DFT results

According to rVV10, NbWSeTe3 in P3m1 has a lowest optical phonon frequency at Γ (imaginary shown as negative) of 20.28 cm-1.

At the PET-OMat-S (machine-learned potential) level, orthorhombic GaCuRhCa2 in Imm2 (under 1 GPa) shows a lowest optical phonon frequency at Γ (imaginary shown as negative) of 103.5 cm-1.

According to PBEsol, orthorhombic Ga3Ir3TiHf2Mg3 in Imm2 ((001)-plane biaxial strain: +2.4%) has a lowest optical phonon frequency at Γ (imaginary shown as negative) of 51.74 cm-1.

According to PBEsol, trigonal magnesium metaphosphate in P-31m has a lowest optical phonon frequency at Γ (imaginary shown as negative) of 278.6 cm-1, an ε_∞ (isotropic average) of 3.235, an orientationally averaged refractive index in the long-wavelength limit of 1.798 and an optical anisotropy Δn (n_e − n_o) of -0.145. In experiments on MgP2O6 (amorphous), the refractive index is 1.4974 (at 546.1 nm).

At the r²SCAN+D3(BJ) level, monoclinic Nb2PdS4Se2 in C2/m (+1% strain along [010], no Poisson relaxation) shows a lowest optical phonon frequency at Γ (imaginary shown as negative) of 78.17 cm-1.

At the PBEsol level, monoclinic HfRb2Br4I2 in C2/m (-2.4% [010] uniaxial strain) shows a lowest optical phonon frequency at Γ (imaginary shown as negative) of 18.58 cm-1, an ε_∞ (isotropic average) of 3.788 and an orientationally averaged refractive index in the long-wavelength limit of 1.946.

At the AM05 level, cubic RhW3 in Pm-3m shows a lowest optical phonon frequency at Γ (imaginary shown as negative) of 135.9 cm-1.

According to vdW-DF2, monoclinic nickel trialuminide in C2/m (remark: doubtful: it relaxed to a cell whose proportions differ from the given one's by over 8%) has a lowest optical phonon frequency at Γ (imaginary shown as negative) of 108.3 cm-1.

At the HSE06 level, tetragonal KFr2AsH2F4 in I4/mmm shows a lowest optical phonon frequency at Γ (imaginary shown as negative) of -414.1 cm-1.

At the SevenNet-0 (machine-learned potential) level, cubic Cu3Ru in Pm-3m shows a lowest optical phonon frequency at Γ (imaginary shown as negative) of 144.2 cm-1.

According to rVV10, hexagonal WSnS4 in P-6m2 has a lowest optical phonon frequency at Γ (imaginary shown as negative) of -40.45 cm-1.

At the MACE-MPA-0 (machine-learned potential) level, In2S3 in R-3c (-3% biaxial strain in the (11-20) plane, other dimensions held) shows a lowest optical phonon frequency at Γ (imaginary shown as negative) of 62.34 cm-1.